Simulation summary

HSE06 on r2SCAN geometries gives an O atom (bonded to 1 In, 1 Ga and 2 Zn; 3.10 Å from the defect) at interstitial H (charge -1; as a hydroxyl; nearest metals Ga at 2.6 Å, Zn at 2.6 Å, Zn at 2.7 Å, In at 3.0 Å and Ga at 3.2 Å) in amorphous InGaZnO<sub>4</sub> (remark: such values missed their lab check; a learned potential made the glass; it may ionize in a larger cell; metals trap two of the electrons, and in HSE06 such forms are almost never as stable as charge +1; includes a lasting rearrangement of the glass) a ¹⁷O quadrupolar coupling constant C_Q of -2.88 MHz.
r2SCAN ΔSCF on r2SCAN+rVV10 geometries predicts that a surface Si atom (bonded to 3 O and N; 1.9 Å below the surface's top heavy atom; one of 4 alike) of α-cristobalite SiO2(101) with 4.9 NH2 per nm² (remark: its lab check passed, but had no case like this; one of several forms of this termination; the surface is metastable, as it has a lower form) has a Si 2p3/2 binding energy (referenced to the vacuum level, calibrated to one measured line) of 106.82 eV, a silicon 2p3/2 core-electron binding energy shift (ΔCEBE) from the same level in the substrate of -0.20 eV, an initial-state contribution to the Si 2p3/2 core-level shift relative to the substrate peak of -0.21 eV and a final-state (screening) contribution to the Si 2p3/2 binding energy shift from the substrate line of 0.01 eV.